A neutral H interstitial (H_i) in orthorhombic VAu4 (Fmmm) (30-atom cell) was studied in LDA, where its D(E) averaged from about 0.4 eV below to about 0.4 eV above EF equals 0.663 states/eV per atom, its net spin magnetic moment per cell equals 0.014 μ_B and its maximum local spin moment equals 1.494 μ_B.

Within PBEsol, Pt on the Ni site (Pt_Ni) in tetragonal Fe2NiB2 (P4/mbm) (1 in 8) is found to have a D(E) averaged from about 0.4 eV below to about 0.4 eV above EF of 0.794 states/eV per atom, a spin polarization P close to the Fermi level of -17.61 %, a net spin magnetic moment per cell of 25.64 μ_B and a maximum local spin moment of 1.549 μ_B.

TaNb3Ru2 (Amm2) was studied in r2SCAN (remark: doubtful: the average over energy may be far from the value at the Fermi level itself, and can even change the other way), where its D(E) averaged from about 0.4 eV below to about 0.4 eV above EF equals 0.821 states/eV per atom.

Within PBEsol, a neutral vacancy on the Ge sublattice (V_Ge) (next to 4 Ni, 4 Pd and 1 Si) in tetragonal PdNi2Ge2Si (P4mm) (24-atom cell) is found to have a D(E) averaged from about 0.4 eV below to about 0.4 eV above EF of 0.501 states/eV per atom.

Sr5Ag3 (Fmmm) was studied in PBEsol, where its D(E) averaged from about 0.4 eV below to about 0.4 eV above EF equals 0.694 states/eV per atom.

Pb substituting for Al in HfTi2Al4 (I4/mmm) (1 in 16) was studied in HSE06, where its D(E) averaged from about 0.4 eV below to about 0.4 eV above EF equals 0.490 states/eV per atom.

Within WC, tetragonal Hf3Ti4N7 (I4mm) is found to have a D(E) averaged from about 0.4 eV below to about 0.4 eV above EF of 0.395 states/eV per atom.

Within HSE06, S on the Se site (S_Se) (site 1 of 2) in rhombohedral La8As3PSe4 (R-3m) (1 in 8) is found to have a D(E) averaged from about 0.4 eV below to about 0.4 eV above EF of 0.341 states/eV per atom.

monoclinic CaV4O10 (Pm) was studied in PBEsol, where its D(E) averaged from about 0.4 eV below to about 0.4 eV above EF equals 0.255 states/eV per atom, its spin polarization P close to the Fermi level equals 30.32 % and its maximum local spin moment equals 0.407 μ_B.

tetragonal PdPtIn2 (P4/mmm) was studied in HSE06, where its D(E) averaged from about 0.4 eV below to about 0.4 eV above EF equals 0.291 states/eV per atom and its enthalpy of mixing ΔH_mix from the Pm-3m end members PdIn and PtIn equals -9.528 meV/atom.

Within AM05, monoclinic Al4Se3S2 (C2/m) is found to have a D(E) averaged from about 0.4 eV below to about 0.4 eV above EF of 0.223 states/eV per atom.

A neutral vacancy on the Ta sublattice (V_Ta) in tetragonal TaNb6 (I4/mmm) (35-atom cell) was studied in HSE06, where its D(E) averaged from about 0.4 eV below to about 0.4 eV above EF equals 1.127 states/eV per atom.

Within r2SCAN, RuH (Fm-3m) is found to have a D(E) averaged from about 0.4 eV below to about 0.4 eV above EF of 0.586 states/eV per atom.

Within PBEsol, monoclinic Ni4Au2Cu2Ag (Cm) is found to have a D(E) averaged from about 0.4 eV below to about 0.4 eV above EF of 1.268 states/eV per atom, a spin polarization P close to the Fermi level of -23.41 %, a maximum local spin moment of 0.279 μ_B and an enthalpy of mixing ΔH_mix from the C2/m end members Ni4Au2Ag3 and Ni4Au2Cu3 of 10.69 meV/atom.

Within PBEsol, Co on the Pt site (Co_Pt) in orthorhombic LaIrPtGa2 (Cmme) (1 in 6) is found to have a D(E) averaged from about 0.4 eV below to about 0.4 eV above EF of 0.550 states/eV per atom.

Within rVV10, Bi on the Se site (Bi_Se) (site 5 of 5) in trigonal Pt5S3Se5Te2 (P3m1) (20% Bi) is found to have a D(E) averaged from about 0.4 eV below to about 0.4 eV above EF of 0.345 states/eV per atom.

Within rVV10, a neutral Ga-on-Zn antisite (Ga_Zn) in tetragonal Sc3ZnGa2 (P4/mmm) (24-atom cell) is found to have a D(E) averaged from about 0.4 eV below to about 0.4 eV above EF of 0.586 states/eV per atom.

monoclinic GeSiC (Cm) was studied in PBEsol, where its D(E) averaged from about 0.4 eV below to about 0.4 eV above EF equals 0.184 states/eV per atom.

Within PBEsol, monoclinic IrAg2Zn6 (C2/m) is found to have a D(E) averaged from about 0.4 eV below to about 0.4 eV above EF of 0.260 states/eV per atom.

Ba4SrB3N6 (Im-3m) was studied in r2SCAN, where its D(E) averaged from about 0.4 eV below to about 0.4 eV above EF equals 0.468 states/eV per atom.

Ba on the Nb site (Ba_Nb) in anti-NiAs-type niobium mononitride (1 in 24) was studied in r2SCAN+rVV10, where its D(E) averaged from about 0.4 eV below to about 0.4 eV above EF equals 0.236 states/eV per atom.

Zn on the Mo site (Zn_Mo) in Cr3Si-type trimolybdenum silicide (1 in 24) was studied in r2SCAN, where its D(E) averaged from about 0.4 eV below to about 0.4 eV above EF equals 0.476 states/eV per atom.

Within r2SCAN+D3(BJ), the (100) surface of orthorhombic CaVO3 (Pnma) (8.0 Å film) is found to have a D(E) averaged from about 0.4 eV below to about 0.4 eV above EF of 0.177 states/eV per atom, a spin polarization P close to the Fermi level of 97.77 % and a maximum local spin moment of 1.263 μ_B.

Within LDA, fluorite-type PtSn2 (Fm-3m) is found to have a D(E) averaged from about 0.4 eV below to about 0.4 eV above EF of 0.366 states/eV per atom.

monoclinic Nb3Mn2Co7 (C2/m) was studied in r2SCAN, where its D(E) averaged from about 0.4 eV below to about 0.4 eV above EF equals 0.977 states/eV per atom, its spin polarization P close to the Fermi level equals -12.92 % and its maximum local spin moment equals 3.128 μ_B.

Within HSE06, Sn on the vanadium site (Sn_V) in trigonal Ta5VCN5 (P3m1) (1 in 4) is found to have a D(E) averaged from about 0.4 eV below to about 0.4 eV above EF of 0.258 states/eV per atom.

trigonal SrCaLaFe3O9 (P3m1) was studied in SCAN, where its D(E) averaged from about 0.4 eV below to about 0.4 eV above EF equals 0.228 states/eV per atom, its spin polarization P close to the Fermi level equals -15.01 % and its maximum local spin moment equals 3.437 μ_B.

Within WC, Hf on the Ti site (Hf_Ti) (site 2 of 2) in monoclinic Ca3LaTi4O12 (Pm) (1 in 8) is found to have a D(E) averaged from about 0.4 eV below to about 0.4 eV above EF of 0.222 states/eV per atom.

Within r2SCAN, Lu on the Y site (Lu_Y) (next to 3 S, 1 Se and 2 Si) in monoclinic Y4SiSeS2 (P2/m) (1 in 16) is found to have a D(E) averaged from about 0.4 eV below to about 0.4 eV above EF of 0.313 states/eV per atom.

Within LDA, F on the O site (F_O) in hexagonal barium ruthenate (P6_3mc) (16.7% F) is found to have a D(E) averaged from about 0.4 eV below to about 0.4 eV above EF of 0.537 states/eV per atom.

Within HSE06, a neutral Co interstitial (Co_i) in monoclinic Y4Co4Ga (C2/m) (27-atom cell) is found to have a D(E) averaged from about 0.4 eV below to about 0.4 eV above EF of 0.517 states/eV per atom.

Within r2SCAN, tetragonal ZrTi5N6 (P4/mmm) is found to have a D(E) averaged from about 0.4 eV below to about 0.4 eV above EF of 0.400 states/eV per atom.